Calculated properties

Al₃In₂N₅ (R3m, no. 160) (ε_biax = -1% in the (0001) plane) was studied in DFT-PBEsol, where its relative change in the (0001) interplanar spacing equals 0.487 %.
CdGeMgO₆Sn (R3, no. 146) (ε_biax = +1.5% in the (0001) plane) was studied in DFT-r2SCAN, where its relative change in the (0001) interplanar spacing equals -1.212 %.
C₄Ta₅Ti₃ (P3m1, no. 156) (ε_biax = -3% in the (0001) plane) was studied in DFT-r2SCAN, where its relative change in the (0001) interplanar spacing equals 1.650 %.
CNbSiV (R3m, no. 160) (ε_biax = -1.5% in the (0001) plane) was studied in DFT-PBE, where its relative change in the (0001) interplanar spacing equals 1.529 %.